| Compound | Space group | Case | Functional | Remark | Result | experimental value |
|---|---|---|---|---|---|---|
| Ag₄CaSr₅Zn₂ | C2/m | - | DFT-PBEsol | without LO-TO splitting | highest optical phonon frequency at Γ 160 cm⁻¹ | - |
| bcc V | - | started as R-3m | DFT-r2SCAN | - | C44 20.87 GPa; total energy with respect to the body-centered cubic phase 1.17 meV per atom; νH 0.417; longitudinal acoustic velocity (polycrystalline average) 6.139 km s⁻¹; polycrystalline shear wave velocity 2.311 km s⁻¹; Debye temperature (elastic) 329.3 K | C44 = 42.55 GPa (single crystal, 293 K, adiabatic), Poisson's ratio = 0.36 (293 K), longitudinal speed of sound = 6023 m/s, or 6.023 km/s (293 K), transverse speed of sound = 2774 m/s (293 K), Debye temperature = 390 K (bcc, 298 K, calorimetric) |
| Al₇Sb | P6̄m2 | - | MACE-MPA-0 (machine-learned potential) | - | bulk modulus K 67 GPa | - |
| GeSi₄Sn | I4̄m2 | - | DFT-r2SCAN | - | length of lattice vector a 3.994 Å; lattice parameter c 17.05 Å; crystallographic density Dx 3.706 g/cc; ⟨dNN⟩ 2.417 Å; minimum distance from Sn to its nearest neighbors 2.554 Å; maximum first-shell bond length around tin 2.554 Å | - |